DFT results

gas-phase reaction Ti(NMe2)4(C2H4) → Ti(NMe2)4 + C2H4 | PBE0-D3(BJ) (remark: a ligand is only loosely held) | shortest Ti-C distance to the leaving group in the reactant geometry 4.211 Å | maximum Ti–C bond distance to the dissociating ligand in the undissociated reactant 4.477 Å | total Wiberg-Mayer bond index to the leaving ligand 0.00 | QTAIM charge of the leaving ligand in the reactant 0.00 e | electronic dissociation energy to unrelaxed fragments 20 kJ mol⁻¹
amorphous HfO2 with 6.7×10¹⁴ OH/cm², reaction OH* + PhSH → SPh* + H2O (PhSH = benzenethiol), 1.19 nm² cell | rev-vdW-DF2//r2SCAN+rVV10 (remark: not checked against measurements; one patch of a glass that a learned potential made) | reaction energy from the separated reactants to the adsorbed products -0.81 eV | energy of the separated products relative to the separated reactants 0.86 eV | overall reaction energy, separated reactants to separated products (annealed surface) 0.59 eV | reaction energy for desorption of the gaseous product 1.67 eV
cubic Al3Sc (space group Pm-3m, #221), B interstitial defect, under 1 bar each of B2H6 and H2, if no compound forms | r2SCAN+rVV10 on rescaled r2SCAN geometries (remark: not checked against measurements) | log₁₀ solubility of B (B/host atomic ratio) at 100 °C -14.3 | log₁₀ solubility of B (B/host atomic ratio) at 400 °C -5.7
reaction Cu(acac)2* → Cu(CH3C(O)CHC(CH2)O)(acac)* + H* on Al-terminated θ-CuAl2(001) precovered with 15.9 Al per nm², 1.83 nm² cell, acac: acetylacetonate | harmonic transition-state theory on RPBE//rev-vdW-DF2 (remark: may be too fast, as any rise to the separated fragments isn't counted) | log₁₀ of the surface reaction probability per collision from the gas phase at 300 °C 0.0
bcc Mo Σ3[1-10](33-2)/(-1 -1 14) ATGB | LAK + Landauer transport (remark: the same calculation in r2SCAN missed its lab check) | RA product 0.897 fΩ m² | ⟨R⟩ for electrons impinging from the (33-2) grain 50.6 % | ⟨R⟩ for electrons impinging from the (-1 -1 14) grain 52.1 % | Landauer conductance per unit area 0.5723 ×10¹⁵ S/m²
the gas-phase reaction PH2(OSiMe3) → PH + SiMe3(OH) | ωB97M-V//PBE0-D3(BJ) (remark: not checked against measurements; the products need a change of spin) | enthalpy of activation at 298 K (one step) 270.3 kJ mol⁻¹ | single-step barrier height in Gibbs free energy at 298 K and 1 bar 270 kJ mol⁻¹ | single-step barrier height in Gibbs free energy at 500 K and 1 bar 269 kJ mol⁻¹ | single-step barrier height in Gibbs free energy at 700 K and 1 bar 268 kJ mol⁻¹
gaseous SiBr2I⁻, singlet, anion of: dibromoiodosilyl radical | ωB97X-D3(BJ) | Si Hirshfeld charge -0.05 e | partial charge per Br atom (Hirshfeld) -0.31 e | I Hirshfeld charge -0.34 e
rhombohedral MoS2, C replacing S, on the 3a site with 3 Mo neighbours at a mean 2.40 Å, in the growth that favours it most, with chemical potentials relative to the elements of 0 eV for C and -1.3 eV for S | r2SCAN+rVV10 with HSE06 band edges (remark: not checked against measurements) | defect formation energy at the valence band maximum (q = 0) 2.57 eV | defect formation energy at the valence band maximum (q = -1) 3.25 eV | defect formation energy at the valence band maximum (q = -2) 4.68 eV | defect formation energy at mid-gap 2.54 eV